Computed values

Task: estimate the PBEsol result for B2 YZn (space group Pm-3m).
Answer: density of states N(E) averaged over approximately EF ± 0.2 eV 1.141 states/eV per atom and Fermi velocity averaged over the Fermi surface 2.914 10⁵ m/s

Q: What does GAM give for Co5Ge3 (space group Cmmm)?
A: The density of states N(E) averaged over approximately EF ± 0.2 eV is 0.760 states/eV per atom, the spin polarization around the Fermi energy is -35.44 % and the maximum site-projected spin moment is 1.001 Bohr magnetons.

Task: estimate the r²SCAN result for Al2Fe3Si (space group P-3m1) ((0001) in-plane biaxial strain of +2%, no out-of-plane cell relaxation) (remark: doubtful).
Answer: density of states N(E) averaged over approximately EF ± 0.2 eV 0.800 states/eV per atom, spin polarization around the Fermi energy -67.43 %, maximum site-projected spin moment 1.011 Bohr magnetons, strain-induced change in total energy 11.26 meV atom⁻¹ and average in-plane normal stress (+ tensile, − compressive) 7.594 GPa

Task: estimate the LDA result for AuNiZrSi2 (space group I-4m2).
Answer: density of states N(E) averaged over approximately EF ± 0.2 eV 0.352 states/eV per atom

Q: What does PBEsol give for ZnMgSc6O2 (space group Fm-3m) ((110) in-plane biaxial strain of +0.8%)?
A: The density of states N(E) averaged over approximately EF ± 0.2 eV is 0.482 states/eV per atom, the strain-induced change in total energy is 1.493 meV atom⁻¹ and the average in-plane normal stress (+ tensile, − compressive) is 1.746 GPa.

Q: What does PBEsol give for ZrPt4Au4 (space group I4/mmm) (+2.25% shear strain between [100] and [001])?
A: The density of states N(E) averaged over approximately EF ± 0.2 eV is 0.280 states/eV per atom, the strain-induced change in total energy is 2.010 meV atom⁻¹ and the tangential stress is 1.733 GPa.

Q: What does rev-vdW-DF2 give for HfSn2Te6 (space group C2/m) (remark: doubtful)?
A: The density of states N(E) averaged over approximately EF ± 0.2 eV is 0.624 states/eV per atom.

Q: What does r²SCAN give for Ni2CoMoSi5 (space group Imm2) ((100) in-plane biaxial strain of -1%)?
A: The density of states N(E) averaged over approximately EF ± 0.2 eV is 0.489 states/eV per atom, the strain-induced change in total energy is 3.092 meV atom⁻¹ and the average in-plane normal stress (+ tensile, − compressive) is -3.601 GPa.

Task: estimate the HSE06 result for Ru2La2MgLiSi4 (space group C222) ((001) in-plane biaxial strain of +1.5%).
Answer: density of states N(E) averaged over approximately EF ± 0.2 eV 0.547 states/eV per atom, strain-induced change in total energy 4.600 meV atom⁻¹ and average in-plane normal stress (+ tensile, − compressive) 2.648 GPa

Task: estimate the LAK result for InCuPdZr (space group F-43m) (at the lattice parameters of TiPdCuIn).
Answer: density of states N(E) averaged over approximately EF ± 0.2 eV 0.347 states/eV per atom and Fermi velocity averaged over the Fermi surface 4.900 10⁵ m/s

Q: What does SOGGA11 give for WNb2HfC3 (space group R3m) (at 3 GPa)?
A: The density of states N(E) averaged over approximately EF ± 0.2 eV is 0.367 states/eV per atom.

Task: estimate the SCAN+rVV10 result for Al3CoPt2 (space group P4/mmm).
Answer: density of states N(E) averaged over approximately EF ± 0.2 eV 0.384 states/eV per atom

Q: What does r²SCAN give for Mo3WTa (space group Cm) ((001) in-plane biaxial strain of -1.2%)?
A: The density of states N(E) averaged over approximately EF ± 0.2 eV is 0.444 states/eV per atom, the strain-induced change in total energy is 5.818 meV atom⁻¹ and the average in-plane normal stress (+ tensile, − compressive) is -4.652 GPa.

Task: estimate the r²SCAN result for PdPtHf4 (space group P4/mmm) ((001) in-plane biaxial strain of +1.5%).
Answer: density of states N(E) averaged over approximately EF ± 0.2 eV 0.512 states/eV per atom, strain-induced change in total energy 5.121 meV atom⁻¹ and average in-plane normal stress (+ tensile, − compressive) 2.921 GPa

Task: estimate the LAK result for Ti (space group Im-3m).
Answer: density of states N(E) averaged over approximately EF ± 0.2 eV 2.216 states/eV per atom and Fermi velocity averaged over the Fermi surface 2.959 10⁵ m/s

Q: What does PBEsol give for MnHgTe2 (space group P3m1) (remark: not the ground state)?
A: The density of states N(E) averaged over approximately EF ± 0.2 eV is 0.174 states/eV per atom, the Fermi velocity averaged over the Fermi surface is 2.343 10⁵ m/s, the spin polarization around the Fermi energy is -38.82 % and the maximum site-projected spin moment is 4.218 Bohr magnetons.